Relaxed structures from a DFT study of these cases:
- C on O's site with added F near the interface of amorphous HfO2 on amorphous InGaZnO4
- C on O's site near the interface of amorphous HfO2 on amorphous InGaZnO4

They can include metastable forms and reference structures, such as a clean host or a free molecule. Learned potentials proposed many of the starting structures, and made any amorphous part.

A periodic cell (CGa20Hf40In20O159Zn20, charge +2), relaxed in r2SCAN:
260
Lattice="11 0 0 0 11 0 0 0 26.3517" pbc="T T T"
O 7.871 1.041 0.064
O 6.041 8.395 0.095
In 1.714 9.314 0.23
O 5.172 0.092 0.456
O 4.356 5.69 0.451
Ga 0.825 4.349 0.711
O 3.424 8.268 0.68
O 10.289 5.557 0.778
In 9.52 2.146 0.925
Zn 5.239 2.022 1.034
O 0.208 7.921 1.146
O 7.59 9.779 1.537
Zn 6.964 7.53 1.6
O 7.138 5.438 1.763
In 4.831 9.603 1.829
O 0.758 10.269 1.846
In 1.866 1.048 1.905
In 9.679 9.572 1.872
O 0.735 2.855 1.974
O 1.792 5.4 1.958
Zn 7.277 0.606 2.106
O 3.638 2.176 2.178
Ga 8.987 5.506 2.16
In 3.636 6.593 2.2
O 8.75 7.449 2.338
O 6.628 2.428 2.391
Ga 0.669 6.806 2.55
O 9.292 0.779 2.6
O 9.199 3.659 2.624
Zn 2.898 3.793 2.842
O 5.329 7.784 2.767
O 3.204 10.488 2.82
Zn 6.171 4.201 3.009
O 2.038 7.8 3.223
O 5.812 10.906 3.415
O 4.448 4.889 3.46
O 10.409 5.929 3.611
Ga 1.64 9.63 3.563
Zn 4.222 1.015 3.722
In 0.066 3.852 3.777
Zn 8.154 2.526 3.934
O 10.379 9.27 3.913
O 1.229 0.669 4.059
O 1.95 4.039 4.53
In 9.107 7.612 4.53
In 10.198 0.382 4.552
In 5.819 7.393 4.736
O 7.472 6.108 4.831
O 7.348 8.791 4.913
Ga 6.83 10.497 4.858
O 6.726 3.36 5.04
O 10.11 2.654 5.147
O 3.866 6.8 5.126
O 8.169 0.785 5.185
O 3.763 1.88 5.4
O 2.201 9.52 5.38
In 3.611 4.746 5.518
In 2.064 0.648 6.039
Zn 5.47 2.204 6.129
Ga 7.16 4.803 6.104
Ga 3.08 8.101 6.124
O 5.987 0.185 6.366
O 9.931 7.527 6.445
O 0.009 10.716 6.401
O 4.839 8.614 6.696
Zn 0.412 8.796 6.713
O 5.485 5.192 6.843
Ga 10.604 3.091 6.886
Ga 7.798 1.045 7.071
O 0.123 4.803 7.266
O 1.843 7.511 7.299
O 1.022 1.963 7.449
O 8.412 4.84 7.432
O 3.076 4.471 7.541
Ga 9.781 6.085 7.532
Zn 5.62 7.103 7.634
Ga 4.925 10.255 7.559
O 3.186 10.804 7.703
O 9.255 2.143 7.77
O 6.573 2.297 7.77
O 8.472 10.537 7.864
Zn 1.666 5.771 8.092
In 10.414 0.323 8.307
Zn 2.305 2.894 8.492
O 7.22 7.404 8.601
Ga 4.687 4.636 8.651
O 0.677 9.553 8.755
In 7.944 3.431 9.12
O 4.486 6.527 9.106
O 10.399 6.644 9.246
O 5.781 10.553 9.163
O 4.136 2.871 9.313
In 7.662 9.3 9.261
Ga 2.377 10.172 9.279
Zn 5.678 1.53 9.477
O 6.26 4.61 9.689
O 2.176 5.839 10.01
Ga 10.982 8.324 9.964
O 3.676 9.094 10.056
O 2.054 0.685 10.18
O 9.972 0.658 10.266
O 1.423 3.203 10.357
O 9.48 3.925 10.386
In 6.317 6.611 10.415
Ga 3.231 7.296 10.445
O 9.342 8.866 10.497
O 7.28 1.976 10.584
Ga 9.671 5.681 10.68
Zn 0.419 1.632 10.831
O 6.557 8.822 11.049
In 3.216 2.152 11.13
O 1.405 8.174 11.126
Ga 5.044 10.004 11.108
Ga 1.573 4.762 11.335
O 4.874 0.962 11.381
O 8.141 6.304 11.48
O 4.52 6.694 11.748
In 8.656 0.893 11.873
O 0 5.47 11.996
Zn 6.175 2.56 12.114
In 8.429 8.281 12.328
O 2.998 3.97 12.383
O 0.716 10.394 12.578
In 9.863 3.29 12.7
O 1.537 1.431 12.756
Ga 4.297 5.232 12.815
O 4.548 9.57 12.848
C 1.696 0.102 12.909
Ga 1.102 8.46 12.963
O 8.629 10.197 13.017
O 5.837 4.213 13.064
O 7.105 1.42 13.346
Zn 7.329 5.562 13.541
O 1.926 6.815 13.465
O 10.392 7.935 13.582
Zn 5.579 8.324 13.74
O 7.178 7.449 13.756
O 9.146 4.858 13.911
Zn 3.292 10.468 13.922
O 0.628 3.882 13.953
Hf 0.101 5.892 14.165
Zn 9.765 9.817 14.47
O 4.209 5.743 14.594
Hf 1.962 2.512 14.652
O 1.973 9.002 14.779
O 3.19 0.918 15.22
Hf 7.107 1.133 15.228
Hf 2.958 7.265 15.282
O 0.161 10.799 15.358
O 4.727 8.272 15.53
O 6.957 5.037 15.572
O 5.489 2.281 15.669
O 8.693 2.491 15.665
Hf 5.118 4.212 15.661
O 1.498 5.9 15.771
O 8.584 10.86 15.84
O 3.033 3.606 15.881
O 10.027 6.107 15.931
O 5.765 10.71 15.905
Hf 8.809 4.496 16.063
O 0.786 2.199 16.18
Hf 10.018 1.121 16.545
Hf 1.111 9.698 16.734
Hf 4.332 0.777 16.965
O 7.53 7.691 16.993
Hf 5.991 8.962 16.999
O 2.343 7.956 17.202
O 10.667 8.273 17.185
Hf 0.453 6.401 17.433
O 10.801 4.24 17.456
Hf 1.751 3.415 17.635
O 5.266 4.495 17.583
O 2.436 10.806 17.799
O 10.582 10.697 17.915
O 8.191 4.635 17.953
O 5.88 1.487 18.134
O 5.107 7.489 18.124
O 9.28 1.889 18.318
O 3.424 2.286 18.263
Hf 6.672 6.061 18.298
Hf 8.899 8.614 18.274
O 7.469 10.009 18.425
O 4.811 10.087 18.366
O 1.987 5.247 18.549
O 0.952 2.236 19.02
Hf 3.477 8.485 19.05
Hf 9.819 3.713 19.225
Hf 5.195 3.215 19.252
O 10.48 6.119 19.28
O 8.044 7.154 19.394
Hf 9.79 0.434 19.709
O 1.555 7.848 19.68
Hf 6.293 0.274 19.796
Hf 2.489 0.919 19.761
O 5.804 5.296 19.894
O 9.925 9.144 19.954
O 6.79 2.478 20.283
O 4.493 1.279 20.395
Hf 1.312 5.848 20.401
O 8.572 4.666 20.466
O 2.893 9.96 20.452
O 0.576 0.188 20.65
O 4.164 7.606 20.695
O 8.106 0.087 20.787
O 9.681 2.203 20.803
O 4.078 3.818 20.821
O 0.294 4.173 20.789
Hf 9.212 6.508 20.998
Hf 0.708 9.145 21.102
O 5.956 9.905 21.43
O 2.251 2.042 21.473
Hf 4.633 5.701 21.654
O 0.096 7.055 21.747
Hf 7.554 3.554 21.831
Hf 0.362 2.366 21.916
O 7.981 7.786 21.936
O 2.487 5.936 22.002
Hf 4.149 9.204 22.277
Hf 4.111 2.336 22.368
O 6.478 5.19 22.362
Hf 7.902 9.75 22.381
O 2.073 8.698 22.575
O 10.082 9.578 22.557
O 3.984 0.202 22.833
O 8.894 5.489 22.84
O 6.141 2.436 22.926
O 5.062 7.391 23.097
O 4.115 4.296 23.237
O 8.712 2.862 23.353
O 0.546 0.865 23.451
Hf 1.512 6.972 23.484
O 0.407 3.46 23.569
Hf 7.216 6.716 23.601
O 8.485 0.089 23.991
O 7.208 8.778 24.096
O 3.261 2.117 24.324
Hf 9.651 4.426 24.448
Hf 10.364 10.448 24.391
O 3.937 9.252 24.501
O 6.094 0.317 24.571
Hf 7.27 2.014 24.637
O 0.057 6.043 24.575
O 2.92 6.342 24.72
Hf 4.103 0.231 24.877
O 5.868 5.849 24.925
O 0.598 8.636 24.88
Hf 1.181 2.047 25.017
Hf 3.959 4.339 25.205
O 8.488 6.372 25.216
Hf 4.557 7.419 25.343
O 8.177 3.638 25.685
O 5.537 3.072 25.763
Hf 7.238 10.027 25.789
O 10.79 0.772 25.939
O 10.708 3.289 25.935
Hf 10.144 7.297 25.868
O 9.278 9.253 25.914
O 2.215 3.697 26.012
O 2.364 0.379 26.105
Zn 6.739 4.802 26.333

A periodic cell (CGa20Hf40In20O159Zn20, charge +3, net moment 1 μB), relaxed in r2SCAN:
260
Lattice="11 0 0 0 11 0 0 0 26.3517" pbc="T T T"
O 7.87 1.04 0.057
O 6.032 8.405 0.073
In 1.69 9.327 0.244
O 4.345 5.699 0.43
O 5.15 0.104 0.46
Ga 0.806 4.354 0.716
O 3.409 8.281 0.666
O 10.265 5.555 0.762
In 9.501 2.15 0.939
Zn 5.205 2.033 1.04
O 0.201 7.921 1.147
O 7.573 9.787 1.532
Zn 6.953 7.542 1.582
O 7.125 5.455 1.744
In 4.806 9.618 1.833
In 1.841 1.055 1.926
In 9.658 9.572 1.887
O 0.725 10.28 1.856
O 0.714 2.862 1.981
O 1.775 5.413 1.957
Zn 7.244 0.603 2.116
O 3.617 2.181 2.207
Ga 8.971 5.517 2.16
In 3.612 6.612 2.168
O 8.738 7.466 2.334
O 6.613 2.437 2.375
O 9.251 0.797 2.626
O 9.18 3.67 2.626
Ga 0.66 6.822 2.567
O 5.31 7.793 2.742
Zn 2.878 3.811 2.846
O 3.172 10.489 2.828
Zn 6.151 4.216 2.98
O 2.023 7.818 3.248
O 4.435 4.932 3.448
O 5.787 10.908 3.441
O 10.393 5.94 3.611
Ga 1.611 9.646 3.594
Zn 4.177 1 3.749
In 0.042 3.857 3.785
Zn 8.119 2.518 3.913
O 10.363 9.274 3.94
O 1.192 0.657 4.084
O 1.933 4.043 4.542
In 9.086 7.612 4.537
In 10.16 0.385 4.574
In 5.806 7.363 4.693
O 7.469 6.085 4.757
Ga 6.77 10.48 4.905
O 6.689 3.348 5.029
O 7.309 8.774 4.971
O 8.128 0.762 5.221
O 10.085 2.661 5.164
O 3.861 6.834 5.183
O 2.188 9.549 5.432
O 3.713 1.819 5.45
In 3.61 4.771 5.496
Ga 7.146 4.812 6.048
In 2.011 0.649 6.086
Zn 5.438 2.203 6.109
Ga 3.064 8.126 6.174
O 5.942 0.177 6.43
O 10.972 10.729 6.444
O 9.903 7.535 6.467
Zn 0.366 8.811 6.706
O 4.753 8.671 6.832
Ga 10.565 3.124 6.891
O 5.51 5.22 6.869
Ga 7.772 1.035 7.086
O 0.1 4.829 7.317
O 8.393 4.857 7.383
O 1.819 7.595 7.383
O 0.975 1.986 7.51
O 3.079 4.547 7.533
Ga 9.748 6.11 7.578
Zn 5.631 7.143 7.629
Ga 4.827 10.317 7.645
O 9.236 2.154 7.797
O 6.542 2.302 7.763
O 8.46 10.587 7.982
O 3.092 10.939 7.951
Zn 1.647 5.819 8.074
In 10.401 0.351 8.357
Zn 2.342 2.951 8.376
Ga 4.699 4.652 8.63
O 7.243 7.379 8.631
O 0.608 9.587 8.835
In 7.865 3.484 9.014
O 4.545 6.516 9.151
O 5.77 10.564 9.223
O 4.122 2.856 9.261
O 10.342 6.701 9.308
In 7.622 9.28 9.288
Ga 2.313 9.991 9.361
Zn 5.716 1.549 9.479
O 6.224 4.563 9.767
O 2.192 5.856 9.993
Ga 10.92 8.343 10.036
O 3.724 9.037 10.012
O 9.551 4.028 10.053
O 1.498 3.179 10.311
O 10.273 0.796 10.37
Zn 10.699 2.596 10.427
In 6.358 6.582 10.43
Ga 3.284 7.265 10.443
O 7.396 1.972 10.542
O 9.313 9.002 10.582
O 2.103 0.26 10.841
Ga 9.715 5.671 10.753
In 3.261 2.251 11.12
O 1.425 8.192 11.116
O 6.529 8.817 11.112
Ga 5.035 10.055 11.075
Ga 1.626 4.776 11.317
O 4.907 1.029 11.351
O 8.176 6.278 11.518
In 8.694 0.737 11.755
O 4.562 6.728 11.824
C 1.598 0.267 12.048
O 0.056 5.422 12.006
Zn 6.262 2.584 12.064
O 3.03 4.027 12.349
In 8.43 8.262 12.394
O 0.88 10.394 12.554
O 1.919 1.353 12.709
O 4.334 9.56 12.731
Ga 4.34 5.22 12.849
Ga 1.184 8.441 12.969
O 5.867 4.189 13.09
O 8.631 10.186 13.09
In 9.828 2.956 13.236
O 7.212 1.434 13.275
Zn 5.431 8.147 13.374
O 1.958 6.76 13.469
Zn 7.367 5.542 13.589
O 10.447 7.931 13.561
O 7.087 7.425 13.735
O 9.191 4.833 13.934
O 0.67 3.778 14.059
Hf 0.143 5.818 14.157
Zn 3.735 10.148 14.409
Zn 9.856 9.796 14.468
O 4.258 5.742 14.633
Hf 1.996 2.321 14.686
O 1.982 8.982 14.73
Hf 7.154 1.089 15.155
O 3.214 0.752 15.259
Hf 2.954 7.216 15.278
O 0.205 10.821 15.344
O 4.645 8.424 15.353
O 8.822 2.506 15.516
O 5.568 2.241 15.642
Hf 5.165 4.164 15.647
O 6.998 5.005 15.587
O 3.084 3.485 15.818
O 1.522 5.835 15.784
O 5.785 10.703 15.83
O 10.055 6.125 15.914
O 8.617 10.868 15.856
Hf 8.873 4.508 16.112
O 0.843 2.128 16.238
Hf 10.044 1.113 16.565
Hf 1.123 9.708 16.74
Hf 6 8.935 16.912
Hf 4.38 0.764 17.025
O 7.53 7.667 16.951
O 2.324 7.944 17.167
O 10.666 8.29 17.175
O 10.797 4.221 17.424
Hf 0.474 6.423 17.435
Hf 1.778 3.423 17.618
O 5.27 4.454 17.565
O 2.462 10.772 17.833
O 10.648 10.718 17.917
O 8.188 4.623 17.96
O 5.072 7.465 17.984
O 5.914 1.479 18.136
O 3.439 2.275 18.249
O 9.28 1.887 18.303
Hf 6.656 6.041 18.264
Hf 8.88 8.583 18.271
O 4.841 10.065 18.296
O 7.452 9.973 18.388
O 1.99 5.252 18.54
O 0.973 2.276 19.018
Hf 3.475 8.489 19.027
Hf 9.854 3.705 19.238
Hf 5.209 3.21 19.269
O 10.477 6.107 19.251
O 8.024 7.129 19.377
O 1.552 7.854 19.646
Hf 9.81 0.429 19.706
Hf 6.314 0.264 19.803
Hf 2.495 0.921 19.772
O 5.793 5.295 19.864
O 9.919 9.155 19.924
O 6.8 2.471 20.294
O 4.503 1.274 20.378
Hf 1.316 5.855 20.399
O 2.936 9.958 20.44
O 8.58 4.642 20.455
O 0.598 0.176 20.632
O 4.18 7.596 20.637
O 8.12 0.078 20.765
O 9.712 2.19 20.794
O 4.08 3.815 20.818
O 0.297 4.185 20.797
Hf 9.204 6.487 20.993
Hf 0.696 9.138 21.095
O 5.964 9.906 21.412
O 2.254 2.043 21.477
Hf 4.627 5.707 21.647
O 0.088 7.056 21.721
Hf 7.559 3.56 21.846
Hf 0.371 2.373 21.939
O 7.992 7.781 21.921
O 2.488 5.954 21.991
O 6.473 5.198 22.34
Hf 4.145 9.22 22.263
Hf 4.115 2.342 22.38
Hf 7.911 9.743 22.377
O 10.088 9.581 22.537
O 2.07 8.701 22.551
O 3.993 0.209 22.826
O 8.885 5.47 22.825
O 6.14 2.445 22.928
O 5.049 7.395 23.067
O 4.107 4.301 23.231
O 0.543 0.871 23.45
O 8.716 2.857 23.358
Hf 1.505 6.984 23.489
O 0.411 3.47 23.579
Hf 7.21 6.719 23.591
O 8.481 0.08 23.978
O 7.2 8.779 24.076
O 3.255 2.118 24.322
Hf 10.36 10.449 24.391
Hf 9.645 4.43 24.459
O 3.929 9.256 24.48
O 6.086 0.322 24.575
Hf 7.262 2.019 24.647
O 0.047 6.052 24.562
O 2.911 6.348 24.708
Hf 4.094 0.231 24.881
O 5.859 5.86 24.907
O 0.596 8.639 24.874
Hf 1.175 2.045 25.032
Hf 3.942 4.343 25.203
O 8.485 6.376 25.195
Hf 4.55 7.429 25.329
O 8.16 3.648 25.68
O 5.521 3.079 25.764
Hf 7.236 10.029 25.782
O 10.779 0.764 25.934
O 10.693 3.281 25.938
Hf 10.137 7.302 25.866
O 9.269 9.251 25.904
O 2.201 3.7 26.017
O 2.353 0.386 26.108
Zn 6.72 4.81 26.323

A periodic cell (CGa20Hf40In20O159Zn20, charge +4), relaxed in r2SCAN:
260
Lattice="11 0 0 0 11 0 0 0 26.3517" pbc="T T T"
O 7.86 1.037 0.067
O 6.021 8.415 0.085
In 1.681 9.339 0.245
O 4.343 5.701 0.439
O 5.152 0.113 0.468
Ga 0.812 4.363 0.721
O 3.398 8.288 0.67
O 10.278 5.572 0.786
In 9.488 2.161 0.926
Zn 5.202 2.039 1.034
O 0.184 7.94 1.162
O 7.577 9.782 1.542
Zn 6.95 7.537 1.573
O 7.122 5.453 1.741
In 4.805 9.618 1.825
In 1.847 1.065 1.919
In 9.658 9.576 1.888
O 0.727 10.29 1.872
O 0.736 2.879 1.998
O 1.776 5.425 1.971
Zn 7.235 0.601 2.108
O 3.624 2.191 2.217
Ga 8.968 5.519 2.166
In 3.599 6.622 2.158
O 6.604 2.436 2.384
O 8.722 7.459 2.358
O 9.24 0.824 2.638
O 9.181 3.677 2.632
Ga 0.649 6.83 2.57
O 5.3 7.79 2.737
Zn 2.87 3.818 2.844
O 3.18 10.5 2.827
Zn 6.138 4.216 2.958
O 2.015 7.824 3.26
O 5.79 10.904 3.45
O 4.438 4.935 3.47
O 10.394 5.944 3.628
Ga 1.629 9.658 3.589
Zn 4.186 1.007 3.745
In 0.041 3.865 3.788
Zn 8.116 2.505 3.893
O 10.335 9.283 3.948
O 1.199 0.661 4.093
In 9.077 7.614 4.54
In 10.164 0.39 4.571
O 1.935 4.043 4.552
In 5.806 7.341 4.67
O 7.462 6.074 4.766
Ga 6.772 10.467 4.908
O 6.699 3.326 5.04
O 7.287 8.755 4.995
O 8.132 0.743 5.231
O 10.092 2.657 5.164
O 3.873 6.843 5.194
O 2.206 9.563 5.43
O 3.723 1.821 5.457
In 3.599 4.785 5.496
Ga 7.145 4.795 6.049
In 2.017 0.65 6.087
Zn 5.454 2.18 6.101
Ga 3.065 8.135 6.173
O 5.944 0.165 6.435
O 10.977 10.726 6.447
O 9.893 7.532 6.468
Zn 0.358 8.808 6.698
O 4.748 8.666 6.848
Ga 10.569 3.114 6.889
O 5.504 5.213 6.855
Ga 7.778 1.023 7.088
O 0.104 4.819 7.306
O 8.396 4.847 7.377
O 1.806 7.581 7.352
O 0.984 1.982 7.506
O 3.081 4.543 7.524
Ga 9.752 6.099 7.569
Zn 5.62 7.138 7.63
Ga 4.83 10.312 7.654
O 9.242 2.141 7.792
O 6.547 2.291 7.763
O 8.463 10.578 7.988
O 3.099 10.938 7.952
Zn 1.642 5.815 8.071
In 10.405 0.341 8.359
Zn 2.339 2.955 8.378
Ga 4.699 4.648 8.624
O 7.234 7.371 8.621
O 0.621 9.58 8.827
In 7.874 3.472 9.011
O 4.541 6.505 9.147
O 5.777 10.564 9.224
O 4.122 2.859 9.255
O 10.357 6.688 9.293
In 7.628 9.266 9.283
Ga 2.318 9.992 9.367
Zn 5.72 1.551 9.48
O 6.233 4.561 9.74
O 9.565 4.02 10.033
O 2.19 5.857 9.982
Ga 10.933 8.33 10.024
O 3.733 9.033 10.001
O 1.501 3.178 10.301
O 10.279 0.79 10.366
Zn 10.704 2.591 10.443
In 6.357 6.575 10.428
Ga 3.285 7.264 10.443
O 7.405 1.967 10.54
O 9.324 8.981 10.561
Ga 9.721 5.661 10.74
O 2.113 0.263 10.831
In 3.261 2.253 11.116
O 1.438 8.194 11.106
O 6.539 8.814 11.097
Ga 5.044 10.05 11.069
O 4.907 1.035 11.337
Ga 1.629 4.778 11.31
O 8.181 6.274 11.49
In 8.712 0.754 11.771
O 4.567 6.73 11.812
C 1.61 0.266 12.043
O 0.059 5.421 11.992
Zn 6.271 2.575 12.063
O 3.043 4.034 12.32
In 8.448 8.249 12.382
O 0.894 10.392 12.546
O 1.931 1.354 12.701
O 4.355 9.567 12.728
Ga 4.345 5.223 12.843
O 5.876 4.196 13.038
Ga 1.191 8.436 12.966
O 8.655 10.174 13.061
O 7.2 1.409 13.273
In 9.827 2.953 13.255
Zn 5.444 8.153 13.389
O 1.966 6.753 13.455
O 10.453 7.922 13.544
Zn 7.366 5.527 13.585
O 7.096 7.412 13.709
O 9.196 4.835 13.921
O 0.675 3.767 14.042
Hf 0.146 5.815 14.152
Zn 3.747 10.143 14.412
Zn 9.855 9.802 14.463
O 4.261 5.735 14.624
Hf 1.988 2.304 14.698
O 1.987 8.977 14.718
Hf 7.141 1.093 15.16
O 3.208 0.741 15.262
Hf 2.956 7.215 15.275
O 4.654 8.418 15.345
O 0.207 10.821 15.341
O 8.826 2.508 15.501
O 5.554 2.245 15.638
O 6.994 4.98 15.561
Hf 5.152 4.166 15.665
O 3.071 3.48 15.82
O 1.52 5.838 15.775
O 5.778 10.704 15.832
O 8.611 10.869 15.84
O 10.054 6.122 15.903
Hf 8.868 4.511 16.112
O 0.831 2.126 16.245
Hf 10.036 1.11 16.566
Hf 1.121 9.707 16.742
Hf 6.003 8.939 16.921
Hf 4.371 0.763 17.034
O 7.53 7.667 16.954
O 2.326 7.947 17.16
O 10.666 8.287 17.172
O 10.792 4.225 17.424
Hf 0.47 6.419 17.432
Hf 1.77 3.421 17.625
O 5.266 4.463 17.574
O 2.454 10.771 17.839
O 10.636 10.712 17.915
O 8.18 4.633 17.956
O 5.072 7.471 17.99
O 5.909 1.482 18.136
O 9.276 1.891 18.299
O 3.433 2.275 18.253
Hf 6.654 6.052 18.285
Hf 8.884 8.588 18.273
O 4.837 10.069 18.302
O 7.449 9.975 18.384
O 1.985 5.253 18.539
O 0.965 2.277 19.025
Hf 3.472 8.491 19.032
Hf 9.848 3.711 19.241
Hf 5.203 3.211 19.275
O 10.474 6.11 19.251
O 8.023 7.139 19.384
O 1.55 7.857 19.647
Hf 9.806 0.432 19.707
Hf 6.31 0.266 19.805
Hf 2.49 0.922 19.779
O 5.79 5.296 19.877
O 9.919 9.156 19.928
O 6.795 2.472 20.295
O 4.5 1.277 20.381
Hf 1.313 5.857 20.4
O 2.93 9.96 20.446
O 8.575 4.65 20.457
O 0.592 0.181 20.638
O 4.178 7.6 20.644
O 8.117 0.077 20.765
O 9.705 2.195 20.793
O 4.075 3.817 20.823
O 0.292 4.189 20.8
Hf 9.204 6.494 20.996
Hf 0.695 9.141 21.098
O 5.96 9.911 21.417
O 2.249 2.046 21.482
Hf 4.624 5.71 21.654
O 0.088 7.06 21.724
Hf 7.552 3.564 21.844
Hf 0.365 2.374 21.938
O 7.987 7.785 21.926
O 2.484 5.955 21.994
O 6.471 5.201 22.35
Hf 4.141 9.223 22.265
Hf 4.11 2.345 22.383
Hf 7.906 9.747 22.38
O 10.083 9.586 22.544
O 2.067 8.703 22.558
O 3.988 0.213 22.83
O 8.886 5.481 22.832
O 6.138 2.446 22.932
O 5.045 7.4 23.076
O 4.105 4.305 23.236
O 8.712 2.863 23.356
O 0.541 0.875 23.457
Hf 1.504 6.984 23.489
O 0.407 3.472 23.584
Hf 7.211 6.722 23.596
O 8.477 0.089 23.985
O 7.201 8.78 24.085
O 3.253 2.123 24.33
Hf 10.357 10.455 24.392
Hf 9.649 4.428 24.453
O 3.924 9.261 24.487
O 6.084 0.32 24.578
Hf 7.263 2.013 24.641
O 0.047 6.053 24.571
O 2.909 6.35 24.715
Hf 4.092 0.235 24.882
O 5.858 5.866 24.914
O 0.591 8.644 24.882
Hf 1.174 2.053 25.035
Hf 3.945 4.346 25.207
O 8.482 6.373 25.21
Hf 4.545 7.434 25.325
O 8.176 3.633 25.692
O 5.527 3.085 25.766
Hf 7.236 10.029 25.785
O 10.776 0.774 25.944
O 10.701 3.294 25.95
Hf 10.135 7.303 25.87
O 9.267 9.255 25.913
O 2.207 3.703 26.029
O 2.352 0.393 26.12
Zn 6.735 4.809 26.311
